Simulation summary

compound & symmetry & system & method & remark & result \\
\hline
isolated O⁰–Cu⁰ atom pair & - & lowest-energy state found, with respect to the isolated atoms & scalar-relativistic PBE0 & not checked against measurements & interaction energy ΔE_int at 0.4 Å 901.7 eV; interaction energy ΔE_int at 0.45 Å 625.1 eV; interaction energy ΔE_int at 0.5 Å 441.4 eV; interaction energy ΔE_int at 0.6 Å 233.4 eV; interaction energy ΔE_int at 0.7 Å 131.6 eV; interaction energy ΔE_int at 0.8 Å 76.94 eV \\
Si(100)-(2×1), with one H on each dimer atom & - & inhibitor layer of butylphosphonic acid (bound by BuPO3H2 + H* → PC4H10O3* + H2), 1.18 nm² cell & ωB97M-V//r2SCAN+rVV10 & r2SCAN+rVV10 missed its lab check on layers' densities and losses; this layer may not form & saturation coverage θ_sat (filled until no sites remain or further molecules gain over 0.5 eV less than the first) 5.1 molecules per nm² \\
carbon & Fd-3m & substitutional aluminum impurity, defect charge of -1 & DFT (r2SCAN) & - & isotropic on-site force constant of Al 43.5 eV/Å² \\
a-Al2O3 with a surface OH coverage of 7.2 per nm² & - & reaction [C6H6N]* + Ru(tmm)(CO)3 → [C6H6N]Ru(tmm)(CO)2* + CO (Ru(tmm)(CO)3 = tricarbonyl(trimethylenemethane)ruthenium) at a full inhibitor layer of aniline (bound by aniline + OH* → C6H6N* + H2O; 4.5 per nm²), 1.11 nm² slab cell, gas phase at 10 Pa & transition-state theory on rev-vdW-DF2//r2SCAN+rVV10 & not checked against measurements; from a constrained structure, not a true saddle; one patch of a glass that a learned potential made; the slab has a lower form; with estimated vibrations & log10 of the rate constant from the adsorbed state in s⁻¹ at 250 °C -57.1 \\
Si3N4 in non-crystalline form & - & reaction Si-N + HF → Si-F + H-N of one molecule with one Si-N bond, at one 1.66 Å bond picked for a low product, with the attacked Si bonded to 4 N, and the leaving N to 2 Si at an angle of 113° to the bond, in the product & r2SCAN+rVV10 & a learned potential made the glass; the molecule splits at another bond first; the attacked bond doesn't fully break & Bader atomic charge Q of the attacked silicon centre 3.14 e; Bader charge on the leaving N atom -1.95 e; q_Bader(F of the molecule) -0.88 e; Bader charge q(H) of the transferred atom 0.43 e \\
surface reaction SiH3Br_ads → SiH3_ads + Br_ads on single-crystal W(110) & - & - & harmonic transition-state theory on rev-vdW-DF2 & this method missed its lab check on barriers; it probably has a faster way to split; the saddle is mainly another motion than the bond's breaking; further bonds break past the saddle & log10(k1/s⁻¹), forward step, T = 200 °C 12.8; log10(k1/s⁻¹), forward step, T = 300 °C 12.9; log10(k1/s⁻¹), forward step, T = 400 °C 13.0; log10 kb (s⁻¹ per site, unit coverages) at 300 °C 4.3; log10 of the fraction of gas-phase collisions with the surface that lead to reaction at 300 °C 0.0 \\
unsupported 6-cation-layer (001) slab cleaved from ferroelectric o-Hf0.5Zr0.5O2 (Pca21) & - & polar axis c, Hf and Zr in alternate planes, with 1 × (3 O replaced by 2 N) on each face per 26 Å² cell, faces named by its polarization as cut & r2SCAN on r2SCAN+rVV10 geometries & not checked against measurements; the film left that phase as it relaxed, and what it became depends on the search & excess energy normalised to surface area, averaged over both sides, taking the crystal and free NH3 and H2O at 0 K as zero 5.023 J/m2; relative energy (references: monoclinic P21/c bulk, free NH3 and free H2O, 0 K) 1437.2 meV per cation; vacuum level difference between the polar faces (positive minus negative) 0.22 eV \\
the gas-phase dissociative electron attachment e⁻ + Si(NHtBu)2 → Si(NHtBu) + NHtBu⁻ & - & - & B2GP-PLYP-D3(BJ)//ωB97X-D3(BJ) & not checked against measurements & thermodynamic threshold energy at 0 K 3.22 eV \\